Simulation summary

Q: What does rev-vdW-DF2//r2SCAN+rVV10 give for the reaction O-H* + RuCpEt(CO)2 → O-RuEt(CO)2* + CpH (RuCpEt(CO)2 = dicarbonyl(cyclopentadienyl)(ethyl)ruthenium) at a full inhibitor layer of (dimethylamino)trimethylsilane (bound by SiMe3(NMe2) + H* → SiC3H9* + C2H7N; 2.8 per nm²) on amorphous SiO2 with 4.1 OH/nm² (cell footprint 1.45 nm²) (remark: not checked against measurements; a higher saddle may lie on the way; an unconfirmed saddle; one patch of a glass that a learned potential made; the slab has a lower form)?
A: The E_TS relative to the separated reactants is 2.94 eV, the E_a from the adsorbed state is 3.43 eV and the transition-state energy difference between the inhibited and uninhibited surfaces (inhibited − uninhibited, each at its best site) is 2.51 eV.

Q: What does optB88-vdW//r2SCAN+rVV10 give for the reaction MoO2Cl2 → MoO2Cl* + Cl* at a full inhibitor layer of 3-hexyne (bound by hexyne → C6H9* + ½ H2; 3.2 per nm²), less one molecule per cell, on bare ruthenium(0001) (cell footprint 1.57 nm²) (remark: not checked against measurements; the top may be a constrained point on the way into the layer)?
A: The E_TS relative to the separated reactants is -0.44 eV.